First-principles data

HSE06 (relaxed in HSE06) gives Cl_i in a-InGaZnO₄ (quench rate 270 K/ps) (remark: a learned potential made the glass; not checked against measurements; a lower hop is often missed; one hop doesn't show how mobile it is) a σ(E_m,min) over sites, Cl single hop, q = -1 of 0.51 eV.